Task: estimate the r2SCAN meta-GGA result for TiPtCo2Si4 (Pm).
Answer: mean distance from the Co site to its 10 nearest neighbours 2.533 Å